Calculated properties

Ge(001)-2x1:H, reaction GeH4(g) + H* → GeH3* + H2(g) (exchange with a surface group; the molecule's Ge atom gives one of its own H atoms to the leaving group, and takes the surface's) at a surface Sn atom next to Ge, 2.56 nm² cell by r2SCAN+rVV10 => d(Ge–Sn) at the TS (bond formed) 4.16 angstrom, d(Ge–H) at the TS (bond formed) 2.94 angstrom, R(H-H) in the transition-state geometry, new bond 1.27 angstrom, R(Ge-H) in the transition-state geometry, shorter of the two bonds broken 1.56 angstrom, TS bond length of the longer of the two Ge–H bonds that are cleaved 1.70 angstrom, R(Sn-H) in the transition-state geometry, bond broken 1.72 angstrom